{"compound": "BiZnMg", "system": "2D slab", "method": "WC", "work function φ [eV]": 3.85}
{"compound": "Al5Ag4(001)", "space_group": "P-1, no. 2", "system": "13.5 Å film", "method": "DFT-r2SCAN", "work function φ [eV]": 4.43}
{"compound": "CoZr2Si(010)", "space_group": "Pmc21, no. 26", "system": "5.3 Å film", "method": "DFT-r2SCAN", "work function φ [eV]": 4.31}
{"compound": "Sn2InPd2Au(10-10)", "space_group": "P-3m1, no. 164", "system": "7.9 Å film", "method": "DFT-r2SCAN", "remark": "doubtful", "work function φ [eV]": 4.42}
{"compound": "SnGeSe2", "system": "bismuth-for-selenium substitution (next to 2 Ge and 1 Sn) in a sheet, 1 in 16", "method": "DFT (LDA)", "remark": "doubtful", "work function φ [eV]": 4.42}
{"compound": "MoTi4C4(100)", "space_group": "I4/m, no. 87", "system": "13.5 Å film", "method": "DFT-PBEsol", "work function φ [eV]": 3.87}
{"compound": "Sc3CP(110)", "space_group": "Cmcm, no. 63", "system": "10.0 Å film", "method": "optPBE-vdW", "work function φ [eV]": 3.57}
{"compound": "Al5NiCo2Ru2", "system": "slab model of the (11-20) surface, about 8 Å thick (on the ordered crystal's own axes)", "method": "DFT-PBEsol", "work function φ [eV]": 4.88}
{"compound": "CrAs2", "space_group": "C2/m", "system": "(100) surface, 3.8 Å film", "method": "DFT-r2SCAN", "remark": "doubtful", "work function φ [eV]": 4.79}
{"compound": "Y3AsS2(10-10)", "space_group": "P-3m1, no. 164", "system": "6.8 Å film", "method": "vdW-DF2", "work function φ [eV]": 3.22}
{"compound": "Ir(10-11)", "space_group": "R-3m, no. 166", "system": "11.7 Å film", "observed": "Ir (fcc, Fm-3m): work function 5.27 eV (298 K)", "method": "DFT-HSE06", "work function φ [eV]": 5.48}
{"compound": "In4TaTi5(101)", "space_group": "P4/mmm, no. 123", "system": "11.7 Å film", "method": "r2SCAN+D3(BJ)-ATM", "work function φ [eV]": 3.82}
{"compound": "Ga4In2Te3S3", "system": "bismuth-for-tellurium substitution (next to 3 Ga) in a sheet, 1 in 9", "method": "TASK", "remark": "doubtful", "work function φ [eV]": 5.54}
{"compound": "W6Ta", "system": "slab model of the (10-10) surface, about 10 Å thick ({541} on the underlying cubic axes), with Nb for the outermost W", "method": "DFT-HSE06", "work function φ [eV]": 4.26}
{"compound": "Hf4C2SiGe(11-20)", "space_group": "P-6m2, no. 187", "system": "8.1 Å film", "method": "DFT-r2SCAN", "work function φ [eV]": 3.38}
{"compound": "Fe3Mn(110)", "space_group": "P4/mmm, no. 123", "system": "7.8 Å film", "method": "GAM", "remark": "doubtful", "work function φ [eV]": 4.37}
{"compound": "Ta2WMo", "space_group": "P4/mmm", "system": "(110) surface, 6.8 Å film", "method": "WC", "work function φ [eV]": 4.45}
{"compound": "LaNiCu2", "space_group": "P-1", "system": "(001) surface, 12.0 Å film", "method": "r2SCAN+rVV10", "work function φ [eV]": 4.04}
{"compound": "PtRhScMg(110)", "space_group": "F-43m, no. 216", "system": "8.9 Å film", "method": "DFT-PBEsol", "work function φ [eV]": 4.18}
{"compound": "Nb2CSe2", "system": "phosphorus-for-carbon substitution in a sheet, 1 in 9", "method": "r2SCAN+SOC", "work function φ [eV]": 5.14}
{"compound": "Pd7ScAs2(100)", "space_group": "I4/mmm, no. 139", "system": "6.0 Å film", "method": "DFT-HSE06", "work function φ [eV]": 4.35}
{"compound": "RhYSb(110)", "space_group": "F-43m, no. 216", "system": "11.4 Å film", "method": "DFT-PBEsol", "work function φ [eV]": 3.64}
{"compound": "BaAuNiSn2", "space_group": "P4/nmm", "system": "(100) surface, 4.7 Å film", "method": "DFT-HSE06", "work function φ [eV]": 2.90}
{"compound": "AuCu3-type Tl3Y(111)", "system": "10.8 Å film", "method": "DFT-HSE06", "work function φ [eV]": 3.79}
{"compound": "Pd4Pt5Ru(110)", "space_group": "P4/mmm, no. 123", "system": "5.8 Å film", "method": "DFT-r2SCAN", "work function φ [eV]": 5.32}
{"compound": "InPt2Y(010)", "space_group": "P21/m, no. 11", "system": "8.7 Å film", "method": "DFT-HSE06", "work function φ [eV]": 4.09}
{"compound": "SnCuCa(100)", "space_group": "P4/nmm, no. 129", "system": "4.4 Å film", "method": "SOGGA", "work function φ [eV]": 3.43}
{"compound": "FePd2Zn", "space_group": "P4/mmm", "system": "(110) surface, 3.9 Å film", "method": "HSE12s", "work function φ [eV]": 4.37}
{"compound": "V4C3(10-11)", "space_group": "R-3m, no. 166", "system": "5.0 Å film", "method": "DFT-HSE06", "work function φ [eV]": 4.87}
{"compound": "In2AgAu8(001)", "space_group": "Immm, no. 71", "system": "11.8 Å film", "method": "WC", "work function φ [eV]": 4.47}
{"compound": "WCuAl", "space_group": "P3112", "system": "(0001) surface, 10.6 Å film", "method": "HISS", "work function φ [eV]": 4.53}
{"compound": "In6PSb5(100)", "space_group": "C2/m, no. 12", "system": "12.9 Å film", "method": "DFT-r2SCAN", "work function φ [eV]": 4.69}